Calculated properties

We ran DFT (PBEsol) on TiTa2W3 (space group P2/m) (remark: doubtful: it includes the strain energy of another functional's geometry) and found that its formation energy is -0.02 eV/atom. We ran DFT (PBEsol) on the (110) surface of VNbO4 (space group I41md) (4.7 Å film) and found that its electron affinity is 5.01 eV. When the (010) surface plane of orthorhombic Ti3CN2 (space group Immm, orthorhombic) (4.2 Å film) is calculated with DFT-LDA, the density of states within about 0.2 eV of the Fermi level is 0.433 states/eV per atom. When a 2D sheet of NbVS2Se2 is calculated with rSCAN (remark: doubtful), the magnetic moment is 0.28 μB/atom. When the (110) surface plane of fcc Au (10.1 Å film) is calculated with DFT (PBEsol), the surface energy is 1.25 J/m2. In the lab, Au (fcc, Fm-3m) shows a mean surface energy of 1.4 J/m² (solid surface tension). When an Ag_Mg center in rhombohedral MgPbO3 (space group R3c, rhombohedral) (25% Ag) is calculated with r2SCAN meta-GGA, the calculated widest gap near the Fermi level is 0.743 eV and the calculated gap between filled and empty levels is 0.000 eV. We ran DFT (PBEsol) on the (100) surface plane of tetragonal ThCo2Si2 (space group I4/mmm, tetragonal) (8.0 Å film) and found that its work function is 4.13 eV. We ran DFT (PBEsol) on the (11-20) surface plane of rhombohedral NaBiF4 (space group R-3m, rhombohedral) (8.2 Å film) (remark: doubtful: it includes the strain energy of another functional's geometry) and found that its surface energy is 0.24 J/m2. When a C_Al^0 center in monoclinic Zr5Al2C3 (space group C2/m, monoclinic) (30-atom cell) is calculated with DFT (PBE), the density of states within about 0.4 eV of the Fermi level is 0.368 states/eV per atom. When CoAgCu2 (space group P-6m2) is calculated with vdW-DF-C09, the magnetic moment is 0.41 μB/atom. When the (001) surface plane of orthorhombic LaNiSi2 (space group Cmcm, orthorhombic) (8.2 Å film) is calculated with DFT (PBEsol), the work function is 3.88 eV. When an Au_Pd center in MoSi2-type HfPd2 (1 in 18) is calculated with revPBE, the density of states within about 0.4 eV of the Fermi level is 0.492 states/eV per atom. When a sheet of In2PBr (space group Pmn21) (2 layers) is calculated with PBE+D3(BJ) (remark: doubtful: the k-points may have missed a band edge, or a crossing of bands), the ionization potential is 5.69 eV. When hexagonal WSn2 (space group P6_222, hexagonal) is calculated with PET-OMAD-S (machine-learned potential), the volume is 19.1 Å³/atom. When trigonal Zr2TaSi9C12 (space group P31m, trigonal) is calculated with WC (remark: doubtful: it includes the strain energy of another functional's geometry), the formation energy is -0.08 eV/atom. When the (001) surface plane of orthorhombic Au2AgSn (space group Cmcm, orthorhombic) (4.9 Å film) is calculated with optB88-vdW (remark: doubtful: it includes the strain energy of another functional's geometry), the surface energy is 0.60 J/m2. When a Si_i^0 center in rhombohedral Ge5Si3 (space group R3m, rhombohedral) (32-atom cell, Si-rich) is calculated with PW91 (remark: doubtful: it includes the strain energy of another functional's geometry), the formation energy is 3.71 eV. We ran HSE06 hybrid DFT on tetragonal MgTaNbO6 (space group P-42_1m, tetragonal) and found that its calculated band gap is 3.87 eV. We ran HSE06@PBE on a sheet of W2S3Se (space group Pm) (1 layer) and found that its calculated band gap is 2.34 eV. We ran HSE06@PBE on the (001) surface plane of cubic RbF (space group Fm-3m, cubic) (13.7 Å film) and found that its electron affinity is 0.62 eV. We ran DFT (PBE) on monoclinic Sb4SeTe5 (space group Cm, monoclinic) and found that its formation energy is -0.14 eV/atom. We ran DFT (PBE) on the (11-20) surface plane of rhombohedral BaHfCCl (space group R3m, rhombohedral) (3.6 Å film) and found that its density of states within about 0.2 eV of the Fermi level is 0.512 states/eV per atom. We ran r2SCAN meta-GGA on the (100) surface plane of orthorhombic YCrO3 (space group Pnma, orthorhombic) (5.6 Å film) (remark: not the ground state) and found that its magnetic moment is 0.60 μB/atom. We ran DFT-LDA on a neutral Zn interstitial in zinc blende ZnS (space group F-43m) (32-atom cell, Zn-rich) and found that its formation energy is 3.91 eV.